At the r2SCAN level, a Zn atom (bonded to 4 O; 3.71 Å from the defect) at interstitial H (charge -1; as a hydroxyl; nearest metals In at 2.6 Å, In at 2.7 Å, In at 2.7 Å, In at 3.0 Å and In at 3.1 Å) in amorphous In-Zn mixed oxide with a molar In-to-Zn ratio of 5:1 (remark: not checked against measurements; a learned potential made the glass; it may ionize in a larger cell; metals trap two of the electrons, and in HSE06 such forms are almost never as stable as charge +1; includes a lasting rearrangement of the glass; without the cell's charged background, about 0.2 eV higher per unit of positive charge; with the core hole its sign may differ) shows an initial-state Zn 1s binding energy relative to the average for zinc in the defect-free film of 0.07 eV and a Zn 1s binding energy shift in the initial-state approximation, relative to the same atom without the defect of -0.09 eV.
According to r2SCAN, an O atom (bonded to 3 In; 1.93 Å from the defect) at interstitial H (charge -1; as a hydroxyl; nearest metals In at 2.4 Å, Ga at 2.6 Å, In at 2.6 Å, In at 2.7 Å and In at 2.8 Å) in amorphous In-Ga mixed oxide with a molar In-to-Ga ratio of 3:1 (remark: not checked against measurements; a learned potential made the glass; it may ionize in a larger cell; metals trap two of the electrons, and in HSE06 such forms are almost never as stable as charge +1; without the cell's charged background, about 0.2 eV higher per unit of positive charge; with the core hole its sign may differ) has an initial-state O 1s binding energy relative to the average for oxygen in the defect-free film of -0.33 eV and an O 1s binding energy shift in the initial-state approximation, relative to the same atom without the defect of -0.03 eV.
According to r²SCAN+rVV10, a polar o-phase (Pca21) HfO2 (111) film with 10 layers of metal ions and vacuum on both sides (polarized along c, with OH⁻ and H⁺ bound to the positive and negative surfaces respectively, each at a coverage of 1 per 45 Å²) (remark: not checked against measurements) has an effective CN in cation plane 7, counted from the surface toward which the polarization points of 6.8, an effective CN in cation plane 8, counted from the surface toward which the polarization points of 6.8, an effective CN in cation plane 9, counted from the surface toward which the polarization points of 6.8 and an effective CN in cation plane 10, counted from the surface toward which the polarization points of 5.9.
At the harmonic transition-state theory on optB88-vdW//rev-vdW-DF2 level, the reaction HI* → H* + I* on Ru(0001) precovered with 11.8 O per nm² (1.02 nm² cell) (remark: the same calculation in rev-vdW-DF2 missed its lab check on clean surfaces' barriers; any barrier to entering the layer is left out; the saddle is mainly another motion than the bond's breaking) shows a common logarithm of the reaction probability per surface collision from the gas phase at 300 °C, layer blocking not included of 0.0.
According to HISS, oxygen vacancy near the a-La2O3/a-SiO2 interface (site in the amorphous La2O3 film, 1.5 Å off interface 2, CN = 4 (La)) (remark: one site in one model; a nearby site is lower; a lower state of another sort isn't counted; not converged with the cell's size; a lower structure may be missing; the same calculation in HSE06 missed its lab check) has a (+2/+1) charge transition level above the a-La2O3 VBM of 3.98 eV.
According to HSE06 on r²SCAN geometries, an O atom (neighbours Ga at 1.89 Å (which has 5 O), In at 2.18 Å (6 O), In at 2.24 Å (5 O), In at 2.26 Å (6 O); 3.58 Å from the defect) at an O vacancy holding one H (charge 0; as H on metal; the missing O was bonded to 2 In and 2 Ga; nearest metals In at 1.8 Å, Ga at 2.1 Å, In at 2.5 Å, Ga at 2.9 Å and In at 3.0 Å) in amorphous In-Ga mixed oxide with a molar In-to-Ga ratio of 2:1 (remark: not checked against measurements; a learned potential made the glass; it may ionize in a larger cell; this form is never the stable one in HSE06) has a one-third of the trace of the ¹⁷O hyperfine tensor of -47.5 MHz, a ¹⁷O hyperfine principal value (smallest in magnitude) of -38.0 MHz, an oxygen-17 principal hyperfine parameter A of intermediate magnitude of -38.3 MHz and a largest-magnitude principal component of the oxygen-17 hyperfine interaction of -66.3 MHz.
At the rev-vdW-DF2 level, Al(dmap) adsorbed on Al/Ni-terminated NiAl(110) precovered with 3.2 Al(CH3) per nm² (0.94 nm² cell, dmap: 1-dimethylamino-2-propoxide) shows an Al–N bond distance in the adsorbate of 2.10 angstrom and a maximum C-N bond length within the adsorbate of 1.50 angstrom.
According to r²SCAN+rVV10, an F atom (in F4S; bonded to S; F-S 1.63 Å) of reacted SF6 (split into F4S (on La) and 2 × F (on La)) on bare (0001)-oriented slab of hexagonal La2O3 (surface concentration Γ = 0.83 nm⁻²) (remark: other products may be lower) has a height above the topmost non-hydrogen atom of the adsorbate-free surface of 3.7 angstrom.
According to r²SCAN+rVV10, a C atom (in C9H9O3Ru; bonded to 2 H, C and Ru; C-C 1.43 Å, C-Ru 2.18 Å) of the adsorbed product of the step Ru(dmbd)(CO)3 → C9H9O3Ru* + H* (Ru(dmbd)(CO)3 dissociates at a C-H bond of one of the diene's methyls; dmbd = 2,3-dimethylbutadiene) on Pt(111), with a quarter layer of O in fcc hollows (2×2) (coverage 0.94 per nm²) (remark: the program warned about the relaxation's electronic state; the product may have lower forms) has a C–H bond length of 1.09 angstrom and a height above the topmost non-hydrogen atom of the adsorbate-free surface of 3.3 angstrom.
According to G0W0@ωB97X-D3(BJ)//ωB97X-D3(BJ), gaseous Ru(Me-amd) (name: (N,N'-dimethylacetamidinato)ruthenium) (remark: not checked against measurements; a ground state's spin is unsure) has a binding energy of the occupied level numbered 13 from the HOMO, degenerate sets counted once of 11.4 eV, a binding energy of the occupied level numbered 14 from the HOMO, degenerate sets counted once of 11.5 eV, a binding energy of the occupied level numbered 15 from the HOMO, degenerate sets counted once of 13.2 eV, a binding energy of the occupied level numbered 16 from the HOMO, degenerate sets counted once of 13.6 eV, a binding energy of the occupied level numbered 17 from the HOMO, degenerate sets counted once of 14.0 eV and a binding energy of the occupied level numbered 18 from the HOMO, degenerate sets counted once of 14.3 eV.
At the r²SCAN+rVV10 level, the reaction SiCl2(g) + H* → SiHCl2* (insertion in a surface bond) at a surface Si atom on H-terminated 3C-SiC(001)-(2×1) (1.52 nm² simulation cell) shows a zero-point vibrational contribution to the activation energy out of the adsorbed precursor state of -0.02 eV, a ΔE_ZPE of the TS with respect to the separated reactants of -0.01 eV, a zero-point vibrational contribution to ΔE_ads in the pre-reaction state of 0.01 eV and a zero-point vibrational energy (ZPVE) correction to the reaction energy of the product relative to the separated reactants of 0.06 eV.
At the harmonic transition-state theory on r²SCAN+rVV10//rev-vdW-DF2 level, the elementary step PH3* → PH2* + H* on the Al/Cu-terminated η2-CuAl(001) surface, with cell axes ordered b < c < a (remark: the same calculation in rev-vdW-DF2 missed its lab check on barriers) shows a log10(kf/s⁻¹) at 200 °C of 6.5, a log10(kf/s⁻¹) at 300 °C of 7.5, a log10(kf/s⁻¹) at 400 °C of 8.2, a log10 of the reverse rate coefficient in s⁻¹ per surface site at 300 °C, for unit coverages of the reacting species of 1.5 and a log10 of the reactive uptake coefficient per gas-surface collision at T = 300 °C of -1.7.
According to r²SCAN ΔSCF, an O atom (of a hydroxyl; neighbours Zn at 2.00 Å (which has 5 O), Zn at 2.03 Å (4 O); H at 0.974 Å; 0.97 Å from the defect) at interstitial H (charge -1; as a hydroxyl; nearest metals Zn at 2.4 Å, Zn at 2.4 Å, Zn at 2.7 Å, Zn at 2.9 Å and Ga at 3.3 Å) in amorphous Ga-Zn oxide (Ga:Zn = 1:2) (remark: a learned potential made the glass; metals trap two of the electrons, and in HSE06 such forms are almost never as stable as charge +1; includes a lasting rearrangement of the glass; without the cell's charged background, about 0.2 eV higher per unit of positive charge) has a XPS chemical shift ΔEb of the O 1s level relative to its mean in the defect-free film of 0.25 eV.
At the r²SCAN+rVV10 level, a loss peak (mostly the O-H stretch of weakly hydrogen-bonded OH bonded to Si) in the infrared difference spectrum (after less before, reacting groups only, field normal to the surface, 20 cm-1 line width) of the step O-MoOCl3* + H2S → O-MoOCl2(SH)* + HCl (earlier: MoOCl4 binds at O-H and loses Cl as HCl) on low-cristobalite SiO2(101) (single-silanol coverage: 4.9 nm⁻²) (slab model with a cell area of 1.6 nm²) (remark: not checked against measurements; the product may have lower forms) shows a decrease in IR intensity per cell (single-line equivalent, matched by peak height) of 33 km/mol.
According to LAK ΔSCF on r²SCAN geometries, an O atom (neighbours Ga at 1.80 Å (which has 4 O), Ga at 1.80 Å (4 O); 2.68 Å from the defect) at an O vacancy with one H 3.2 Å away (charge -1; as H on metal; the missing O was bonded to 3 Ga; the metals nearest to the vacant site are Ga at 1.6 Å, In at 1.8 Å, Ga at 2.1 Å, Ga at 3.1 Å and Ga at 3.4 Å) in amorphous In-Ga oxide (In:Ga = 1:5) (remark: not checked against measurements; a learned potential made the glass; metals trap two of the electrons, and in HSE06 such forms are almost never as stable as charge +1; without the cell's charged background, about 0.2 eV higher per unit of positive charge) has a XPS chemical shift ΔEb of the O 1s level relative to its mean in the defect-free film of -0.88 eV.
At the HSE06-D3(BJ)//r²SCAN+rVV10 level, the reaction AlI3* → Al vacancy + AlI3(g) at a top Al atom (originally bonded to 6 F) on six-coordinate site of α-AlF3(01-12) (in-plane supercell area: 1.92 nm2) (remark: not checked against measurements; a state may be metastable) shows an energy cost of releasing the etch product from the surface into the gas phase of 2.87 eV.
According to r²SCAN ΔSCF on r²SCAN+rVV10 geometries, a surface Cu atom (bonded to 8 Cu, and to 2 C of the adsorbate; 0.2 Å above the adsorbate-free surface's top heavy atom) beside intact adsorbed C2H4 on bare Cu(100) (coverage 0.99 per nm²) has a binding energy of the Cu 2p3/2 photoemission line (zero at the Fermi level, calibrated using one measured line) of 932.89 eV, a binding energy offset of the copper 2p3/2 photoemission peak from the substrate's own peak of 0.08 eV, a Cu 2p3/2 core-level shift excluding final-state screening, relative to the same line of the substrate of 0.06 eV and a final-state contribution to the Cu 2p3/2 core-level shift relative to the substrate peak of 0.02 eV.
According to ωB97M-V/SMD//B3LYP-D4, the aqueous cleavage of the Si-C bond of SiF3-CH2F (a cluster model of a low-k film, as made or after a plasma) by acid hydrolysis with H3O⁺ (3 additional explicit water molecules, 1 M etchant, associative mechanism) (remark: this method missed its lab check; probably too high, as the hydronium must stay beside the bond) has a free energy of the pre-reaction complex with respect to the isolated reactants at 25 °C of 35.3 kJ/mol, a ΔG of the first intermediate (adduct) vs. separated reactants at 25 °C of 42.2 kJ/mol, a Gibbs free energy of TS2 (2 H transfers) relative to the separated reactants at 25 °C of 52.3 kJ/mol, a Gibbs free energy of the second intermediate (adduct) relative to the separated reactants at 25 °C of 50.4 kJ/mol, a Gibbs energy of the third transition state relative to the separated reactants (Si-O forms, Si-C breaks and H transfer, 25 °C) of 169.9 kJ/mol and a Gibbs free energy of the product complex relative to the separated reactants at 25 °C of -67.3 kJ/mol.
According to r2SCAN, a Zn atom (bonded to 4 O; 3.93 Å from the defect) at an O vacancy holding one H (charge +1; as H on metal; the missing O was bonded to 2 Ga and 1 Zn; nearest metals Zn at 1.9 Å, Ga at 2.0 Å, Ga at 2.5 Å, Ga at 3.1 Å and Ga at 3.2 Å) in amorphous Ga-Zn mixed oxide with a molar Ga-to-Zn ratio of 2:1 (remark: such values missed their lab check; a learned potential made the glass) has a ⁶⁷Zn NMR quadrupolar coupling parameter C_Q of -26.5 MHz and an EFG asymmetry parameter η of 0.30.
At the PBEsol on HSE06 geometries level, Ge on Ga's site next to Zn on Ga's site in beta-Ga2O3 [C2/m] (charge +1, spin 1/2, on the Ga site with 4 O at a mean 1.84 Å and the Ga site with 4 O at a mean 1.84 Å, about C1 symmetry, nucleus: Ga with 4 O at 1.81 to 1.91 Å, 1.91 Å from the atom with the most spin) shows a nuclear quadrupole coupling constant (NQCC) of gallium-69 of 24.1 MHz and a net spin within the atom's Voronoi cell of -0.003 electrons.
At the r²SCAN ΔSCF on HSE06 geometries level, a Hf atom (bonded to 6 O at 1.98 to 2.17 Å; 4.1 Å from the defect's centre; 3.3 Å into the amorphous Hf0.5Zr0.5O2 from the interface) at interstitial H (charge +2; spin moment 1 μB; 5.0 Å into the amorphous Hf0.5Zr0.5O2 from the interface) in a stack of amorphous SiO2 capped with amorphous Hf0.5Zr0.5O2 (remark: atoms' shifts narrowly missed their lab check; one small model of the interface; the mean of any spin-split line; the frozen core made Hf's shifts 21% too large in test molecules) shows a Hf 4f binding energy shift with respect to the same atom without the defect of 0.23 eV.
According to HSE06, the fluorine-tungsten pair (F(i)–W(In)) in InGaZnO4 [P2/m, no. 10] (Ga and Zn ordered in rows, charge +1, spin 1/2, on the In site with 6 O at a mean 2.19 Å, about Cs symmetry, nucleus: In with 6 O at 2.12 to 2.32 Å, 3.32 Å from the atom with the most spin, mean of 2 alike) (remark: sensitive to the k-mesh; rough, as it's sensitive to the k-mesh; the isotropic part lacks core polarization) has a smallest-magnitude principal value of the ¹¹⁵In hyperfine tensor of 19.4 MHz, an intermediate-magnitude principal value of the ¹¹⁵In hyperfine tensor of 19.4 MHz and an A(¹¹⁵In) principal value (largest in magnitude) of 20.9 MHz.
According to r²SCAN+rVV10//rev-vdW-DF2, the reaction IrCp(CO)2* → Ir(cyclo[CCHCHCHCH])(CO)2* + H* on Ir(111) precovered with 5.6 NH per nm² (periodic surface cell of 1.61 square nanometres) (remark: the same calculation in rev-vdW-DF2 missed its lab check on clean surfaces' barriers; the layer has a lower arrangement that the search missed; counts from the reactant's rearranged layer; the top may be too high, as its layer is in a higher form than the reactant's; the search may have missed a lower arrangement of the layer; it binds differently on the clean surface) has a TS energy shift, covered minus clean surface, gas-referenced of 1.98 eV.
At the TASK on r²SCAN geometries level, InAlP2 (P-4m2) with C on 6.25% of the P sites (1.4×10²¹ cm⁻³) (ordered alloy, periodic array of neutral dopants, at the undoped r2SCAN lattice, no spin-orbit coupling) (remark: not checked against measurements) shows a free-hole count per dopant of 1.